Computed values

| Formula | Space group | Case | Method | Remark | Result |
|---|---|---|---|---|---|
| VTa3 intermetallic | P4/mmm | fixed VW3 cell | HSE12 | - | mean density of states in a window of roughly ±0.2 eV centred on E_F 1.011 states/eV per atom; average Fermi velocity 6.395 10⁵ m/s |
| silver (Ag) | - | +3% biaxial strain parallel to (111) | DFT-PBEsol | doubtful | strain energy E_s 16.54 meV atom⁻¹ |
| TaNbAsP | Imm2 | - | hybrid DFT (HSE06) | - | mean density of states in a window of roughly ±0.2 eV centred on E_F 0.098 states/eV per atom |
| BaZrAg intermetallic | P4/nmm | - | HISS+SOC | - | mean atomic volume 31.8 Å^3/atom |